Calculated properties

We ran r²SCAN+rVV10 on a surface Ru atom (bonded to H and 9 Ru; level with the adsorbate-free surface's top heavy atom; one of 4 alike) beside reacted Ru(EtCp)2 (split into C14H16Ru (on Ru) and 2 × H (on Ru)) on clean Ru(0001) (adsorbed at a surface density of 0.99 × 10¹⁴ per cm²) (remark: other products may be lower) and found that its d(Ru–H) is 1.86 angstrom, its shortest Ru-Ru bond distance is 2.58 angstrom and its Ru-Ru bond length (max) is 2.74 angstrom.